Simulation summary

[HSE06+D3] As16S17 in No. 1: magnetization M = 0.00 μ_B/atom